| Formula | Space group | System | Method | Result |
|---|---|---|---|---|
| LaAu2GaSn | P4/nmm | (100) surface, 4.5 Å film | PBEsol | DOS within ~0.2 eV of EF 0.741 states/eV per atom |
| Nb5VW4 | P4/mmm | - | HISS | DOS within ~0.2 eV of EF 0.775 states/eV per atom |
| Au2Sb | P6_3/mmc | - | WC | DOS within ~0.2 eV of EF 0.330 states/eV per atom |
| WRh | Pmma | (100) surface, 13.2 Å film | PBEsol | DOS within ~0.2 eV of EF 0.751 states/eV per atom |
| Sc2RhZn | Fm-3m | (110) surface plane, 4.6 Å thick film | PBEsol | DOS within ~0.2 eV of EF 1.088 states/eV per atom |
| MnAu2Zn | - | (110) slab, around 9 angstroms thick, outermost gold swapped out for platinum | GAM | DOS within ~0.2 eV of EF 0.454 states/eV per atom; electron spin polarization in an energy window around EF -15.05 %; maximum site-projected spin moment 4.260 Bohr magnetons |
| Pd2NiAu | R-3m | (11-20) surface plane, 5.5 Å thick film | HSE12s | DOS within ~0.2 eV of EF 0.231 states/eV per atom; electron spin polarization in an energy window around EF -14.43 %; maximum site-projected spin moment 1.641 Bohr magnetons |
| Zr3B4 | Immm | (100) surface plane, 8.0 Å thick film | SOGGA | DOS within ~0.2 eV of EF 0.496 states/eV per atom |
| Mg2LaInSi | I4mm | (100) surface plane, 8.8 Å thick film | mBEEF | DOS within ~0.2 eV of EF 0.706 states/eV per atom |
| Ba3Sr | C2/m | - | vdW-DF | DOS within ~0.2 eV of EF 1.286 states/eV per atom |
| HfCoSi3 | Cmmm | (100) surface plane, 5.7 Å thick film | r²SCAN | DOS within ~0.2 eV of EF 0.635 states/eV per atom |
| RhZnSb | F-43m | (110) surface plane, 17.1 Å thick film | LDA | DOS within ~0.2 eV of EF 0.606 states/eV per atom |